Simulation summary

With r2SCAN, we obtain for ReMoMnSr₂TlO₁₂ [C2/c, #15] a mean atomic volume of 15.4 Å³/atom.
With r2SCAN, we obtain for GaVO2 [R-3m] a mean atomic volume of 11.2 Å³/atom.
Calculations on YTbLi₂Te₄ [P2/m, #10] with r2SCAN+rVV10 yield a mean atomic volume of 28.5 Å³/atom.
With r2SCAN+rVV10, we obtain for Pt2ZnAl [P4/mmm] a mean atomic volume of 14.1 Å³/atom.
With r2SCAN, we obtain for GaNi₁₆Si₃₁ [R3m, #160] a mean atomic volume of 13.0 Å³/atom.
Calculations on B20 CoSi [P213] with r2SCAN+rVV10 yield a mean atomic volume of 10.5 Å³/atom.
Calculations on Ga₇Li₃Ge₆N₁₆ [P6₃, #173] with r2SCAN yield a mean atomic volume of 11.2 Å³/atom.
Calculations on Co3Ge2Sb [P6/mmm] with r2SCAN yield a mean atomic volume of 14.2 Å³/atom.